Calculated properties

Crystal, System, Theory, Remark, Result
reaction of HBr with AlCl2(H2O)–NH2 (model compound for AlN) that cleaves the Al–N linkage in aqueous solution, "explicit solvation by 3 extra waters, 1 molar etchant in preassociated form, bond from metal to entering group formed first", PBE0-D3(BJ)/SMD//B3LYP-D4, this method missed its lab check; includes the metal's uptake of water; the metal may hold too few waters, "relative Gibbs energy of the pre-reactive complex (25 °C, separated reactants as zero) -31.2 kJ/mol; Gibbs free energy of the first transition state (Al-Br bond formation) relative to the separated reactants at 25 °C 3.2 kJ/mol; Gibbs free energy of the intermediate (bond intact, new non-water ligand on the metal) relative to the separated reactants at 25 °C 1.8 kJ/mol; G(TS2) − G(separated reactants) for Al–N bond breaking with H transfer at 25 °C 61.2 kJ/mol; ΔGPC relative to isolated reactants (T = 25 °C) -10.6 kJ/mol"
the aqueous cleavage of the Si-H bond of Si(SiH3)(SnH3)(OH)-H (a cluster model of SiGeSn) by F⁻, "3 further explicit waters, etchant at 1 mol/L, associative path", ωB97M-V/C-PCM//B3LYP-D4, this method missed its lab check, "relative Gibbs energy of the pre-reactive complex (25 °C, separated reactants as zero) 21.5 kJ/mol; G_rel of the intermediate (adduct, 25 °C, separated reactants as reference) 21.4 kJ/mol; free-energy change at 25 °C on going from the separated reactants to the second transition state (in which Si–H breaks and 3 H transfers occur) 79.6 kJ/mol; ΔGPC relative to isolated reactants (T = 25 °C) -48.8 kJ/mol"
"aqueous cleavage of the Si-O bond of Si(OH)-O at a corner of the cage Si4O6, whose other corners bear H (a cluster model of SiO2) by water (helped by H3PO4)", "3 extra explicit H2O, [etchant] = 1 M, associative pathway", LC-ωPBE-D3(BJ)/SMD//B3LYP-D4, this method missed its lab check, "relative Gibbs energy of the pre-reactive complex (25 °C, separated reactants as zero) 17.2 kJ/mol; Gibbs free energy of the first transition state (Si-O bond formation) relative to the separated reactants at 25 °C 50.0 kJ/mol; G_rel of the intermediate (adduct, 25 °C, separated reactants as reference) 39.3 kJ/mol; ΔG(TS2, Si–O cleavage + 2 H transfers) vs. separated reactants at 25 °C 56.0 kJ/mol; ΔGPC relative to isolated reactants (T = 25 °C) -36.9 kJ/mol"
"aqueous InCl2(H2O)-OIn(OH)2(H2O) + F⁻ reaction (In–O cleavage, In2O3 cluster model)", "explicit solvation by 3 further H2O, 1 mol dm⁻³ etchant, mechanism in which the metal first coordinates the new ligand", LC-ωPBE-D3(BJ)/SMD//B3LYP-D4, "this method missed its lab check; includes the metal's uptake of water; the metal may hold too few waters; forms with a further bridge, which can be much lower, were left out", "relative Gibbs energy of the pre-reactive complex (25 °C, separated reactants as zero) -32.1 kJ/mol; Gibbs free energy of the first transition state (In-F bond formation) relative to the separated reactants at 25 °C 2.2 kJ/mol; Gibbs free energy of the intermediate (bond intact, new non-water ligand on the metal) relative to the separated reactants at 25 °C -41.2 kJ/mol; Gibbs energy of the In–O cleavage transition state (TS2) at 25 °C measured from the reactants at infinite separation -0.3 kJ/mol; ΔGPC relative to isolated reactants (T = 25 °C) -13.3 kJ/mol"
aqueous H2O2/F⁻ oxidation of the Si-Ge bond in a SiH3-GeH3 cluster representing SiGe, "3 additional explicit water molecules, 1 M preassociated etchant, stepwise oxidation", PBE0-D3(BJ)/SMD//B3LYP-D4, this method missed its lab check, "relative Gibbs energy of the pre-reactive complex (25 °C, separated reactants as zero) 23.2 kJ/mol; Gibbs activation energy ΔG‡ of TS1 measured from the separate reactants (2 H transfers with formation of the Si-O bond, 25 °C) 71.9 kJ/mol; G_rel of the intermediate (adduct, 25 °C, separated reactants as reference) 66.9 kJ/mol; relative Gibbs energy of TS2 at 25 °C (forming Ge–O, breaking Si–Ge and O–O, transferring H, separated reactants = 0) 91.0 kJ/mol; ΔGPC relative to isolated reactants (T = 25 °C) -380.4 kJ/mol"
"Si(OH)3–CH3 + H3O⁺(aq) (Si–C acid hydrolysis, low-k OSG cluster model)", "reactants plus 4 explicit H2O, etchant conc. 1 M, dissociative mechanism", ωB97M-V/C-PCM//B3LYP-D4, "this method missed its lab check; probably too high, as the hydronium must stay beside the bond", "relative Gibbs energy of the pre-reactive complex (25 °C, separated reactants as zero) 17.9 kJ/mol; Gibbs energy of the first intermediate relative to the separated reactants (with the bond broken and nothing in its place, 25 °C) 118.1 kJ/mol; Gibbs free energy of the second intermediate (bond cleaved, nothing in its place) relative to the separated reactants at 25 °C 131.8 kJ/mol; ΔGPC relative to isolated reactants (T = 25 °C) -63.1 kJ/mol"
"aqueous cleavage of the Si-O bond of SiF-O at a corner of the prism Si6O9, on the edge between its two triangles, whose other corners bear H (a cluster model of SiO2) by HF with H3O⁺", "microsolvated by 3 additional H2O, c(preassociated etchant) = 1 mol/L, associative path", ωB97M-V/C-PCM//B3LYP-D4, this method missed its lab check, "relative Gibbs energy of the pre-reactive complex (25 °C, separated reactants as zero) 42.5 kJ/mol; ΔG_TS1 referenced to the separate reactants (Si–F bond making and H transfer, T = 25 °C) 72.2 kJ/mol; G_rel of the intermediate (adduct, 25 °C, separated reactants as reference) 65.8 kJ/mol; G(TS2) − G(separated reactants) for Si–O bond breaking with H transfer at 25 °C 68.1 kJ/mol; ΔGPC relative to isolated reactants (T = 25 °C) 21.6 kJ/mol"
hydrolysis of the Ge-Ge bond in Ge(GeH3)(OH)2-GeH3 (a cluster model of germanium) in aqueous solution, "no added explicit waters, c(etchant) = 1 mol dm⁻³, adduct-free direct pathway", ωB97M-V/C-PCM//B3LYP-D4, this method missed its lab check, "relative Gibbs energy of the pre-reactive complex (25 °C, separated reactants as zero) 12.6 kJ/mol; Gibbs energy of the transition state relative to the separated reactants (Ge-O forming, Ge-Ge breaking and H transfer, 25 °C) 166.4 kJ/mol; ΔGPC relative to isolated reactants (T = 25 °C) 9.5 kJ/mol"
Zr–O bond rupture upon HF2⁻ attack on the Zr-silicate model compound ZrF3-OSi(OH)3 in aqueous media, "explicit solvation by 3 further H2O, 1 mol dm⁻³ etchant, mechanism in which the metal first coordinates the new ligand", PBE0-D3(BJ)/SMD//B3LYP-D4, "this method missed its lab check; includes the metal's uptake of water; the metal may hold too few waters; forms with a further bridge, which can be much lower, were left out", "relative Gibbs energy of the pre-reactive complex (25 °C, separated reactants as zero) -76.5 kJ/mol; ΔG_TS1 referenced to the separate reactants (Zr–F bond making and H transfer, T = 25 °C) -38.2 kJ/mol; ΔG of the first intermediate (bond unbroken, new non-aqua ligand on the metal) vs. separated reactants at 25 °C -91.2 kJ/mol; Gibbs free energy ΔG at 25 °C of the second transition state, in which the Zr–F bond forms and hydrogen is transferred, referenced to infinitely separated reactants -45.8 kJ/mol; ΔG(IM2) relative to isolated reactants (bond unbroken, new metal-bound group other than H₂O, T = 25 °C) -98.4 kJ/mol; relative Gibbs energy of IM3 (bond unbroken, new non-aqua ligand on the metal center, separated reactants = 0, 25 °C) -104.1 kJ/mol"
"aqueous cleavage of the Zn-O bond of Zn(OH)(H2O)2-OZn(OH)(H2O)2 (a cluster model of an oxide of In, Ga, Zn or Sn, such as IGZO or ITO) by HF2⁻ with NH4⁺", "explicit solvation by 3 extra waters, 1 molar etchant in preassociated form, bond from metal to entering group formed first", ωB97M-V/C-PCM//B3LYP-D4, "this method missed its lab check; includes the metal's uptake of water; the metal may hold too few waters; forms with a further bridge, which can be much lower, were left out", "relative Gibbs energy of the pre-reactive complex (25 °C, separated reactants as zero) -50.4 kJ/mol; Gibbs free energy of the first transition state (Zn-F bond formation) relative to the separated reactants at 25 °C -29.5 kJ/mol; Gibbs energy of the Zn–O cleavage transition state (TS2) at 25 °C measured from the reactants at infinite separation -22.2 kJ/mol; ΔGPC relative to isolated reactants (T = 25 °C) -45.0 kJ/mol"
Ge–Si bond oxidation in Ge(OH)F2-SiH3 (SiGe model cluster) by aqueous HO2⁻, "3 more waters included explicitly, 1 mol dm⁻³ etchant, oxidation proceeds stepwise", r2SCAN-D4/SMD//B3LYP-D4, this method missed its lab check, "relative Gibbs energy of the pre-reactive complex (25 °C, separated reactants as zero) -17.4 kJ/mol; Gibbs activation energy ΔG‡ of TS1 measured from the separate reactants (2 H transfers with formation of the Ge-O bond, 25 °C) 2.7 kJ/mol; relative Gibbs energy of intermediate 1 (adduct, 25 °C, separated reactants = 0) 0.2 kJ/mol; Gibbs free energy of the second intermediate (bond cleaved, nothing in its place) relative to the separated reactants at 25 °C -97.7 kJ/mol; Gibbs energy of the third transition state relative to the separated reactants (2 Ge-O bonds form and O-O breaks, 25 °C) -74.0 kJ/mol; ΔGPC relative to isolated reactants (T = 25 °C) -504.4 kJ/mol"
the aqueous cleavage of the Hf-O bond of Hf(OH)3-OHf(OH)3 (a cluster model of HfO2) by water, "6 further explicit waters, in pure water, hydrolysis", LC-ωPBE-D3(BJ)/SMD//B3LYP-D4, "this method missed its lab check; includes the metal's uptake of water; the metal may hold too few waters; forms with a further bridge, which can be much lower, were left out", "relative Gibbs energy of the pre-reactive complex (25 °C, separated reactants as zero) -128.4 kJ/mol; relative Gibbs free energy of the Hf–O cleavage TS at 25 °C (separated reactants = 0) -74.6 kJ/mol; ΔGPC relative to isolated reactants (T = 25 °C) -105.2 kJ/mol"
"Si–H bond of Si(GeH3)3–H, a SiGe cluster model, cleaved by water with NH3 assisting, in water", "3 extra explicit H2O, [etchant] = 1 M, associative pathway", ωB97M-V/SMD//B3LYP-D4, this method missed its lab check, "relative Gibbs energy of the pre-reactive complex (25 °C, separated reactants as zero) 29.6 kJ/mol; ΔG_TS1 referenced to the separate reactants (Si–O bond making and H transfer, T = 25 °C) 86.1 kJ/mol; G_rel of the intermediate (adduct, 25 °C, separated reactants as reference) 66.7 kJ/mol; ΔG(TS2, Si–H cleavage + H transfer) vs. separated reactants at 25 °C 108.3 kJ/mol; ΔGPC relative to isolated reactants (T = 25 °C) -23.4 kJ/mol"
the aqueous cleavage of the Si-Ge bond of Si(OH)3-GeH3 (a cluster model of SiGe) by water (helped by NH3), "3 further explicit waters, etchant at 1 mol/L, associative path", r2SCAN-D4/SMD//B3LYP-D4, this method missed its lab check, "relative Gibbs energy of the pre-reactive complex (25 °C, separated reactants as zero) 1.9 kJ/mol; Gibbs free energy of the first transition state (Si-O bond formation) relative to the separated reactants at 25 °C 57.0 kJ/mol; relative Gibbs energy of intermediate 1 (adduct, 25 °C, separated reactants = 0) 46.6 kJ/mol; Gibbs free energy change from the separated reactants to the second intermediate, an adduct, at 25 °C 37.0 kJ/mol; INT3 free energy at 25 °C referenced to infinitely separated reactants (after bond scission, with a new group on the reaction center) -10.6 kJ/mol; Gibbs free energy of the fourth transition state (H transfer) relative to the separated reactants at 25 °C -8.6 kJ/mol"
the aqueous cleavage of the Ge-Ge bond of Ge(GeH3)2(OH)-GeH3 (a cluster model of germanium) by acid hydrolysis with H3O⁺, "3 further explicit waters, etchant at 1 mol/L, direct path with no adduct", LC-ωPBE-D3(BJ)/SMD//B3LYP-D4, "this method missed its lab check; probably too high, as the hydronium must stay beside the bond", "relative Gibbs energy of the pre-reactive complex (25 °C, separated reactants as zero) 14.3 kJ/mol; Gibbs energy of the transition state relative to the separated reactants (Ge-O forming, Ge-Ge breaking and H transfer, 25 °C) 179.9 kJ/mol; ΔGPC relative to isolated reactants (T = 25 °C) 23.7 kJ/mol"
the aqueous cleavage of the B-O bond of [BF3-OSiH3]⁻ (a cluster model of borosilicate glass) by water, "3 further explicit waters, in pure water, direct path with no adduct", ωB97M-V/C-PCM//B3LYP-D4, this method missed its lab check, "relative Gibbs energy of the pre-reactive complex (25 °C, separated reactants as zero) 17.1 kJ/mol; Gibbs energy of the transition state relative to the separated reactants (B-O forms and B-O breaks, 25 °C) 163.2 kJ/mol; ΔGPC relative to isolated reactants (T = 25 °C) 25.0 kJ/mol"